DFT results

a-HfO2 (6.7 OH/nm²), reaction [C5H7O2]* + HfCl4 → Cl* + [C5H7O2]HfCl3* at a full inhibitor layer of acetylacetone (enol) (bound by Hacac + OH* → C5H7O2* + H2O; 3.3 per nm²), A = 1.19 nm², P = 10 Pa; transition-state theory on ωB97M-V//r²SCAN+rVV10 (remark: not checked against measurements; from a constrained structure, not a true saddle; in the adsorbed product the ligand only bridges to the surface; one patch of a glass that a learned potential made; the product can fall back, so it assumes a further step that takes 1 s; the top may be a constrained point on the way into the layer; with estimated vibrations); log₁₀ of the net reaction rate per surface site (s⁻¹) at 250 °C, side reactions ignored: 4.0; log₁₀ of the net reaction rate per surface site (s⁻¹) at 350 °C, side reactions ignored: 1.8